First-principles data

rutile GeO2, Fe atom occupying a Ge lattice site, charge -1, spin 5/2, about D2h symmetry, nucleus: Ge with 6 O at 1.85 to 1.93 Å, 3.42 Å from the atom with the most spin, mean of 4 alike; r2SCAN on HSE06 geometries; e²qQ/h of ⁷³Ge 10.9 MHz; net spin within the atom's Voronoi cell 0.003 electrons
baddeleyite (ZrO2), defect pair of a Ge atom occupying a Zr lattice site and a Nb atom occupying a Zr lattice site, charge -2, spin 1/2, about C1 symmetry, nucleus: Ge with 3 O at 1.95 to 2.02 Å, part of the defect, 3.09 Å from the atom with the most spin; DD-PBE0 on HSE06 geometries; e²qQ/h of ⁷³Ge 49.9 MHz; net spin within the atom's Voronoi cell 0.001 electrons
AlN, defect pair of a Ge atom occupying an Al lattice site and an O atom occupying a N lattice site, charge -1, spin 1/2, about C1 symmetry, nucleus: Ge with 2 N at 1.98 to 2.02 Å, part of the defect and with the most spin; hybrid DFT (HSE06) (remark: this charge is never the stable one); e²qQ/h of ⁷³Ge -47.1 MHz; quadrupole asymmetry parameter 0.32; net spin within the atom's Voronoi cell 0.343 electrons; net s-electron spin within the atom's projector augmented-wave sphere 0.003 electrons; p-projected spin magnetization within the atom's PAW sphere 0.169 electrons; d contribution to the site's PAW-sphere spin magnetisation 0.015 electrons
α-Al2O3 (R-3c, no. 167), defect pair of a Ge atom occupying an Al lattice site and a Zn atom occupying an Al lattice site, charge -1, spin 1/2, about C3 symmetry, nucleus: Ge with 6 O at 1.99 to 2.07 Å, part of the defect and with the most spin; hybrid DFT (HSE06) (remark: this charge is never the stable one); e²qQ/h of ⁷³Ge 10.3 MHz; quadrupole asymmetry parameter 0.00; net spin within the atom's Voronoi cell 0.411 electrons; net s-electron spin within the atom's projector augmented-wave sphere 0.416 electrons; p-projected spin magnetization within the atom's PAW sphere 0.025 electrons; d contribution to the site's PAW-sphere spin magnetisation -0.002 electrons